Computed values

## Tb3GaC (terbium gallium carbide) in Pm-3m
r2SCAN results
remark: 4f levels left out
theoretical band gap: 0.00 eV